Computed values

| Crystal | Space group | Case | Theory | Remark | Result |
|---|---|---|---|---|---|
| UPO4Cl | Cmcm | (001) surface, 3.5 Å film | PBEsol+SOC | doubtful: differences from other cells or methods may come from unequal k-meshes, smearings or other settings | largest local spin magnetic moment μ_spin 1.612 μB; largest orbital moment magnitude on any atom 2.531 μB |
| Na3LiWO5 | #2 | neutral antisite W on the Na sublattice (WNa) (site 2 of 3), 40-atom supercell | DD-PBE0 | doubtful: differences from other cells or methods may come from unequal k-meshes, smearings or other settings | largest local spin magnetic moment μ_spin 1.279 μB |